First-principles data

* rutile MgF2 (P42/mnm), Ag on Mg's site: DD-RSH-CAM (remark: this charge state isn't settled) distance from the Ag atom to its nearest neighbour, F (charge +3) 1.81 Å, displacement of the Ag atom from the lattice site (charge +3) 0.00 Å, distance from the Ag atom to its nearest neighbour, F (charge +2) 1.85 Å, displacement of the Ag atom from the lattice site (charge +2) 0.01 Å, distance from the Ag atom to its nearest neighbour, F (charge +1) 2.01 Å, displacement of the Ag atom from the lattice site (charge +1) 0.01 Å